(-111)-oriented monoclinic HfO2 after surface hydroxylation (2.3 × 10¹⁴ terminal and 2.3 × 10¹⁴ bridging OH groups/cm²), surface Hf atom (bonded to 7 O; 1.8 Å below the adsorbate-free surface's top heavy atom) beside reacted HBr (split into Br (on Hf) and H (on O)), at a coverage of 0.76/nm² / PBEsol ΔSCF on r2SCAN+rVV10 geometries (remark: its lab check passed, but had no case like this; its calibration, in a metal, may not carry over; other products may be lower; less sure for a transition metal in a compound) / core-level Hf 4f7/2 binding energy (from the vacuum level of the adsorbate-free surface, calibrated to one measured line): 21.11 eV